Q: What does B3LYP-D4/C-PCM with no outer waters give for [Fe(C₆H₄O₂)₃]³⁻ dissolved in water (octahedral, sextet, ligand bound by 6 phenolic O; ligand, in any protonation state: catecholate)?
A: The bond length Fe–O(phenolic) is 2.051 Å.